{"compound": "Hf2GaN", "space_group": "P6_3/mmc, #194", "system": "uniaxially strained by +1% along [1-100]", "method": "HISS", "volume [Å³/atom]": 15.4}
{"compound": "YbPdAu4", "space_group": "F-43m", "method": "optB88-vdW", "volume [Å³/atom]": 19.4}
{"compound": "Mg3CaO4", "space_group": "Cmmm, #65", "method": "PBEsol+D3(BJ)", "volume [Å³/atom]": 10.2}
{"compound": "GeSn2S6", "space_group": "R-3, #148", "method": "r2SCAN+D3(BJ)", "volume [Å³/atom]": 21.9}